Computed values

crystal & system & functional & minimum O-Cu distance between adsorbate O and surface Cu [Å] \\
\hline
HCOOH on the bare copper (100) surface & adsorbed as the whole molecule, 0.99 per square nanometre & rev-vdW-DF2 & 2.12 \\